First-principles data

RPBE//r²SCAN+rVV10 gives the reaction C3H8(g) → CH(CH3)2* + H* (dissociative adsorption; CH(CH3)2 goes to the Si atom and H to the C atom) at two bonded surface atoms (bare Si and bare C) on otherwise hydrogen-covered 4H-SiC(11-20) (1.07 nm² cell) (remark: not checked against measurements) a reactant adsorption energy (negative if bound) of 0.25 eV and an E(product) − E(separated reactants) of -1.27 eV.
HSE06 on r²SCAN geometries predicts that an O atom (bonded to 2 Ga and 1 Zn at 1.87 to 1.97 Å) in amorphous InGaZnO4 of low density (5.24 g/cm³) (defect-free, quenched sample 1) (remark: such values missed their lab check; a learned potential made the glass) has a ¹⁷O QCC (C_Q) of 4.08 MHz.
r²SCAN with semicore states gives an In atom (bonded to 5 O at 2.04 to 2.28 Å) in In2O3 (amorphous) (defect-free, quenched sample 2) (remark: such values missed their lab check, which had only other elements; a learned potential made the glass) a ¹¹⁵In nuclear quadrupole coupling constant (C_Q) of -204 MHz.
LAK on r²SCAN geometries predicts that a Ga atom (bonded to 5 O; 3.51 Å from the defect) at an O vacancy holding one H (charge -1; as H on metal; the missing O was bonded to 1 In and 3 Ga; nearest metals Ga at 1.5 Å, Ga at 2.1 Å, Ga at 2.1 Å, In at 2.3 Å and In at 3.5 Å) in amorphous In-Ga oxide (In:Ga = 1:5) (remark: such values missed their lab check; a learned potential made the glass; metals trap two of the electrons, and in HSE06 such forms are almost never as stable as charge +1) has a ⁷¹Ga C_Q of -24.6 MHz.
transition-state theory on optB88-vdW//r²SCAN+rVV10 gives the reaction RuCp2 → C10H9Ru* + H* (by C-H scission; RuCp2 = bis(cyclopentadienyl)ruthenium) at a full inhibitor layer of (dimethylamino)trimethylsilane (bound by SiMe3(NMe2) → SiC5H14N* + ½ H2; 1.9 per nm²) on bare Ru(0001) (1.57 nm² cell, gas at 10 Pa) (remark: not checked against measurements; an unconfirmed saddle; the inhibitors move aside, over an unknown barrier; with estimated vibrations) a common logarithm of the forward reaction rate coefficient (per second, from the adsorbed state) at 250 °C of 7.6, a log10(k_−1/s⁻¹) for the reverse step at 250 °C of 5.5 and a base-10 logarithm of the reactive sticking coefficient, 250 °C of -3.4.
LC-ωPBE-D3(BJ)/SMD//B3LYP-D4 gives Si–N bond scission by aqueous HF/CH3COOH in the SiN_x model cluster SiF3-NHSiH3 (3 further explicit waters, etchant at 1 mol/L, its parts already together, associative path) (remark: this method missed its lab check; ωB97M-V's Si-N barriers are far below those from measured etch rates) an effective activation Gibbs energy at 25 °C (maximum rise above the lowest preceding minimum, reactants included) of 45.0 kJ/mol and a log₁₀(k_TST/s⁻¹) per bond (25 °C, [preassociated etchant] = 1 M) of 4.9.
HSE06 on r²SCAN geometries predicts that an O atom (bonded to 4 Zn; 2.54 Å from the defect) at interstitial H (charge -1; as H on metal; nearest metals Zn at 1.6 Å, Zn at 1.9 Å, Zn at 2.4 Å, Zn at 2.4 Å and Zn at 2.9 Å) in amorphous In-Zn-O with In:Zn = 1:5 (remark: such values missed their lab check; a learned potential made the glass; usually not the lowest form at this charge) has a ¹⁷O QCC (C_Q) of 2.79 MHz.
DFT (r2SCAN) predicts that a complex of substitutional P on the Si site and substitutional C on the Si site (P_Si–C_Si) in β-trisilicon tetranitride (charge -3, C1 symmetry, local vibrational mode: the highest of 5 found about its light atoms, mainly a stretch of N-P) (remark: the defect has a further local mode, which wasn't calculated; further local modes may be missing) has a ν_harm(¹⁵N) − ν_harm(¹⁴N) for substitution of one N at a distance of 1.53 Å from the defect P of -37.3 cm⁻¹.